{"compound": "CsCdAuSe2", "space_group": "#67", "method": "r2SCAN+rVV10 shifted to the HSE06 gap", "refractive index in the long-wavelength limit": 2.36, "ε_∞": 5.58, "index of refraction n for 589 nm light": 2.51, "Δn(λ → ∞)": 0.063, "refractive-index anisotropy at 589 nm": 0.052, "reciprocal dispersive power": 12}
{"compound": "Ag2SiF7", "space_group": "#15", "method": "r2SCAN+rVV10 shifted to the HSE06 gap", "refractive index in the long-wavelength limit": 2.24, "ε_∞": 5.00, "index of refraction n for 589 nm light": 1.42, "Δn(λ → ∞)": 0.914, "refractive-index anisotropy at 589 nm": 1.093, "E_onset (direct absorption, α = 1/μm) [eV]": 1.34}
{"compound": "RbYPo2", "space_group": "#166", "method": "r2SCAN shifted to the HSE06 gap+SOC", "refractive index in the long-wavelength limit": 2.74, "ε_∞": 7.50, "index of refraction n for 589 nm light": 3.61, "Δn(λ → ∞)": 0.246, "refractive-index anisotropy at 589 nm": 0.660, "E_onset (direct absorption, α = 1/μm) [eV]": 1.68}
{"compound": "ZnMn2GaO6", "space_group": "P1", "method": "r2SCAN+U shifted to the HSE06 gap", "refractive index in the long-wavelength limit": 2.50, "ε_∞": 6.25, "index of refraction n for 589 nm light": 2.78, "Δn(λ → ∞)": 0.056, "refractive-index anisotropy at 589 nm": 0.463, "E_onset (direct absorption, α = 1/μm) [eV]": 1.65}
{"compound": "KNaCe2S4", "space_group": "Imma", "method": "r2SCAN+rVV10 shifted to the HSE06 gap", "refractive index in the long-wavelength limit": 2.05, "ε_∞": 4.20, "index of refraction n for 589 nm light": 2.12, "Δn(λ → ∞)": 0.003, "refractive-index anisotropy at 589 nm": 0.004, "E_onset (direct absorption, α = 1/μm) [eV]": 2.74}
{"compound": "AgAlSnSe4", "space_group": "#82", "method": "r2SCAN+rVV10 shifted to the HSE06 gap", "refractive index in the long-wavelength limit": 2.64, "ε_∞": 6.96, "index of refraction n for 589 nm light": 3.06, "Δn(λ → ∞)": 0.017, "refractive-index anisotropy at 589 nm": 0.142, "E_onset (direct absorption, α = 1/μm) [eV]": 2.12}
{"compound": "Ba3GeN", "space_group": "#12", "method": "r2SCAN+rVV10 shifted to the HSE06 gap", "refractive index in the long-wavelength limit": 3.73, "ε_∞": 13.9, "index of refraction n for 589 nm light": 3.38, "Δn(λ → ∞)": 0.378, "refractive-index anisotropy at 589 nm": 0.517, "E_onset (direct absorption, α = 1/μm) [eV]": 0.63}
{"compound": "Tl2CrO4", "space_group": "#62", "method": "r2SCAN shifted to the HSE06 gap", "refractive index in the long-wavelength limit": 2.25, "ε_∞": 5.04, "index of refraction n for 589 nm light": 2.37, "Δn(λ → ∞)": 0.083, "refractive-index anisotropy at 589 nm": 0.130, "reciprocal dispersive power": 13}
{"compound": "RuW2Te4", "space_group": "#1", "method": "r2SCAN+rVV10 shifted to the HSE06 gap", "refractive index in the long-wavelength limit": 4.45, "ε_∞": 19.8, "index of refraction n for 589 nm light": 3.98, "Δn(λ → ∞)": 0.409, "refractive-index anisotropy at 589 nm": 0.473, "E_onset (direct absorption, α = 1/μm) [eV]": 0.80}
{"compound": "Ba2CdO2I2", "space_group": "#12", "method": "r2SCAN+rVV10 shifted to the HSE06 gap", "refractive index in the long-wavelength limit": 2.03, "ε_∞": 4.11, "index of refraction n for 589 nm light": 2.08, "Δn(λ → ∞)": 0.062, "refractive-index anisotropy at 589 nm": 0.073, "reciprocal dispersive power": 25}
{"compound": "KNaAgSb", "space_group": "#11", "method": "r2SCAN+rVV10 shifted to the HSE06 gap", "refractive index in the long-wavelength limit": 2.91, "ε_∞": 8.50, "index of refraction n for 589 nm light": 3.75, "Δn(λ → ∞)": 0.612, "refractive-index anisotropy at 589 nm": 1.378, "E_onset (direct absorption, α = 1/μm) [eV]": 1.68}
{"compound": "C32H22Cl2N2O4Pd", "space_group": "P-1", "method": "r2SCAN+rVV10 shifted to the HSE06 gap", "refractive index in the long-wavelength limit": 1.89, "ε_∞": 3.56, "index of refraction n for 589 nm light": 1.97, "Δn(λ → ∞)": 0.393, "refractive-index anisotropy at 589 nm": 0.470, "reciprocal dispersive power": 13}
{"compound": "MgGaBi", "space_group": "#216", "method": "r2SCAN+rVV10 shifted to the HSE06 gap", "remark": "The value of refractive_index_at_long_wavelengths lies beyond what a crystal can have, so it's doubtful", "refractive index in the long-wavelength limit": 9.23, "ε_∞": 85.2, "index of refraction n for 589 nm light": 1.45, "E_onset (direct absorption, α = 1/μm) [eV]": 0.55, "calculated absorption edge offset above E_g [eV]": 0.14, "E_onset (direct absorption, α = 10/μm) [eV]": 0.80}
{"compound": "C10H12F8", "space_group": "P21/c", "method": "r2SCAN+rVV10 shifted to the HSE06 gap", "refractive index in the long-wavelength limit": 1.52, "ε_∞": 2.30, "index of refraction n for 589 nm light": 1.52, "Δn(λ → ∞)": 0.023, "refractive-index anisotropy at 589 nm": 0.024, "reciprocal dispersive power": 93}
{"compound": "K2TlGaI4", "space_group": "#10", "method": "r2SCAN+rVV10 shifted to the HSE06 gap", "refractive index in the long-wavelength limit": 2.06, "ε_∞": 4.23, "index of refraction n for 589 nm light": 2.15, "Δn(λ → ∞)": 0.017, "refractive-index anisotropy at 589 nm": 0.022, "reciprocal dispersive power": 15}
{"compound": "InPa(BO3)2", "space_group": "C2/c", "method": "r2SCAN shifted to the HSE06 gap", "refractive index in the long-wavelength limit": 2.05, "ε_∞": 4.21, "index of refraction n for 589 nm light": 2.14, "Δn(λ → ∞)": 0.126, "refractive-index anisotropy at 589 nm": 0.148, "reciprocal dispersive power": 15}